First-principles data

Compound	Space group	Case	Theory	Result
MoTe4Br	P-1	atomically thin sheet, 1 layer	r²SCAN	electron affinity 4.0 eV
GeSiN2O	P2_1	sulfur-on-nitrogen substitution (S_N) (next to 1 Ge and 2 Si), 8.33% S	PBE	net spin moment of the cell 1 μB; largest spin moment on one atom 0.678 μB